DFT results

In2BNAs2 (space group Cm), on the lattice of In2BNP2 by LDA -> density of states N(E) averaged over approximately E_F ± 0.2 eV 0.088 states/eV per atom
InSi2 (space group R-3m) by LDA -> density of states N(E) averaged over approximately E_F ± 0.2 eV 0.261 states/eV per atom, mean Fermi velocity ⟨v_F⟩ 12.29 10⁵ m/s
Ca2HfZrAs4 (space group P2/m), on the lattice of Ca2HfZrP4 by r2SCAN -> density of states N(E) averaged over approximately E_F ± 0.2 eV 0.115 states/eV per atom
IrAgCu3 (space group Cm), +3.6% biaxial strain in the (001) plane by r2SCAN -> density of states N(E) averaged over approximately E_F ± 0.2 eV 0.575 states/eV per atom, energy relative to the unstrained structure 34.22 meV/atom, mean in-plane normal stress in the tension-positive convention 10.28 GPa
Y3PdAg2 (space group P4/mmm), at 0.5 GPa by r²SCAN-L -> density of states N(E) averaged over approximately E_F ± 0.2 eV 0.721 states/eV per atom
cubic antiperovskite Ni3InC by r2SCAN -> density of states N(E) averaged over approximately E_F ± 0.2 eV 0.420 states/eV per atom
HfAu4Al3 (space group P4/mmm) by HSE06 -> density of states N(E) averaged over approximately E_F ± 0.2 eV 0.212 states/eV per atom
SnGeSb2S5 (space group R3m) by LDA -> density of states N(E) averaged over approximately E_F ± 0.2 eV 0.125 states/eV per atom
Ni3InSn2 (space group P6/mmm), -3% biaxial strain in the (0001) plane by SG4 -> density of states N(E) averaged over approximately E_F ± 0.2 eV 0.384 states/eV per atom, energy relative to the unstrained structure 28.61 meV/atom, mean in-plane normal stress in the tension-positive convention -9.576 GPa
hcp Mg (space group P63/mmc), -1.2% uniaxial strain along [11-20] by AM05 -> density of states N(E) averaged over approximately E_F ± 0.2 eV 0.403 states/eV per atom, mean Fermi velocity ⟨v_F⟩ 9.165 10⁵ m/s, direction-averaged ω_p 7.618 eV, mean ρ_0 × λ over crystal directions 9.748 10⁻¹⁶ Ω m², energy relative to the unstrained structure 0.672 meV/atom, stress along the uniaxial loading direction (positive for tension) -0.623 GPa
VWPt2 (space group Cmmm) by WC -> density of states N(E) averaged over approximately E_F ± 0.2 eV 0.841 states/eV per atom, mean Fermi velocity ⟨v_F⟩ 3.733 10⁵ m/s
ZnSiAs2 (space group R3m) by PBEsol -> density of states N(E) averaged over approximately E_F ± 0.2 eV 0.150 states/eV per atom
Hf2TaIr (space group P4/mmm) by HSE06 -> density of states N(E) averaged over approximately E_F ± 0.2 eV 0.600 states/eV per atom, mean Fermi velocity ⟨v_F⟩ 5.265 10⁵ m/s
SrScIn (space group P4/nmm) by r²SCAN+SOC -> density of states N(E) averaged over approximately E_F ± 0.2 eV 0.319 states/eV per atom
Sc3LiIn3Si2 (space group P-62m) by r²SCAN+D3(BJ)-ATM+SOC -> density of states N(E) averaged over approximately E_F ± 0.2 eV 0.431 states/eV per atom
NbSb (space group P213) by optB88-vdW -> density of states N(E) averaged over approximately E_F ± 0.2 eV 0.863 states/eV per atom
AgCu5 (space group P4/mmm), at 5 GPa by r2SCAN -> density of states N(E) averaged over approximately E_F ± 0.2 eV 0.282 states/eV per atom
BaIrSiO6 (space group P312), +2% uniaxial strain along [11-20], other dimensions held by vdW-DF-C09 -> density of states N(E) averaged over approximately E_F ± 0.2 eV 0.661 states/eV per atom, degree of spin polarisation around E_F 27.41 %, largest local spin magnetic moment μ_spin 0.602 Bohr magnetons
ZnPdP (space group F-43m) by vdW-DF-cx -> density of states N(E) averaged over approximately E_F ± 0.2 eV 0.433 states/eV per atom, mean Fermi velocity ⟨v_F⟩ 7.184 10⁵ m/s
CsCl-type MnZn, on the lattice of MnAl by WC -> density of states N(E) averaged over approximately E_F ± 0.2 eV 0.591 states/eV per atom, mean Fermi velocity ⟨v_F⟩ 3.152 10⁵ m/s, degree of spin polarisation around E_F -1.53 %, largest local spin magnetic moment μ_spin 2.960 Bohr magnetons; vs experiment: unstrained Mn0.50Zn0.50 (alloy, β1, CsCl type, Pm-3m): ordered moment = 3.4 μB (for Mn, canted, total Mn moment, neutron diffraction)
Ta2Nb3CN4 (space group P3m1) by r²SCAN+D3(BJ) -> density of states N(E) averaged over approximately E_F ± 0.2 eV 0.277 states/eV per atom
LuAuGe (space group P63mc), +2% uniaxial strain along [1-100], other dimensions held by N12 -> density of states N(E) averaged over approximately E_F ± 0.2 eV 0.178 states/eV per atom
Sc2TiB6 (space group P6/mmm) by PBEsol -> density of states N(E) averaged over approximately E_F ± 0.2 eV 0.268 states/eV per atom, Voigt–Reuss–Hill shear modulus 227.3 GPa, Hill-averaged Young's modulus 506.9 GPa, elastic stiffness coefficient c11 569.4 GPa, elastic stiffness coefficient c12 50.49 GPa, elastic stiffness coefficient c13 85.65 GPa
Ti2AgCuAl2 (space group P-6m2) by LDA -> density of states N(E) averaged over approximately E_F ± 0.2 eV 0.985 states/eV per atom